formula; symmetry; case; method; remark; energy of formation [eV]
SnGe₅Si₈; R3m, rhombohedral; Hᵢ (q = 0) center, 42-atom cell, from the pure elements; PET-OMat-S (machine-learned potential); -; 1.22
Ca₃Pt₂Ga₉; C2/m, monoclinic; v_Ca (q = 0) center (12-fold site), 28-atom cell, from the pure elements; optPBE-vdW; doubtful: it includes the strain energy of another functional's geometry; 2.04